First-principles data

PET-MAD-S 1.6 (machine-learned potential) gives AlIn3N4 [P3m1] (remark: doubtful: the cell and its end members may not have kept one structure) a formation energy referenced to the P63mc phases of AlN and InN of 91.34 meV per atom.
PBE0@PBE predicts that a neutral Hf-on-Zr antisite defect (site 2 of 2) in ordered Hf0.25Zr0.75O2 [No. 38] (24-atom cell) has a calculated widest band gap in the vicinity of the Fermi level of 6.934 eV and a calculated electronic gap between occupied and empty levels of 6.934 eV.
SevenNet-0 (machine-learned potential) gives ordered AlAs0.25Sb0.75(010) surface [No. 8] (8.6 Å film) a surface energy of 0.45 J/m2.
DFT-PBE gives W2CuAl5 [No. 65] (under +1.6% of biaxial strain in the (110) plane) an a-axis lattice constant of 5.333 Å, a cell length b of 5.435 Å and a lattice parameter c of 8.382 Å.
DFT (LDA) gives m-HfO2(010) surface (10.4 Å film) an E_vac − E_CBM of 1.53 eV. In the lab, HfO2 (phase not stated) shows an electron affinity of 2.5 eV.
BLYP predicts that alpha-GeTe(11-20) surface [No. 160] (8.3 Å film) has an E_vac − E_CBM of 3.73 eV. As measured, GeTe (R3m) has an electron affinity of 4.2 eV (2e+20 carriers per cm³, from Al-Al2O3-GeTe junction, tunnelling).
DFT-PBEsol predicts that a (100) film of SnO2 (about 12 Å thick, with Se for the outermost O) has an average DOS within approximately ±0.2 eV of the Fermi level of 0.097 states/eV per atom.
rVV10 predicts that vanadium substituting for W in ordered W0.5Mo0.5O3 [No. 6] (1 in 4) has an energy of substitution of 1.58 eV.